First-principles data

crystal & symmetry & functional & bulk modulus [GPa] \\
\hline
Ca2YAu3 & Cmmm & r2SCAN+rVV10 & 70 \\
YNi2Ga5 & Immm & r²SCAN & 108 \\
KLuZnTe3 & Cmcm & r2SCAN+rVV10 & 25 \\
Ti$_{4}$CN$_{3}$ & R$\bar{3}$m & r2SCAN+rVV10 & 292 \\
Sr$_{2}$SeS & R$\bar{3}$m & r2SCAN+rVV10 & 50 \\
Sb$_{2}$SeBr & R$\bar{3}$m & r2SCAN+rVV10 & 25 \\
Ga2UO6 & P-31m & r2SCAN+U & 214 \\
V$_{3}$Re & Fm$\bar{3}$m & r²SCAN & 248 \\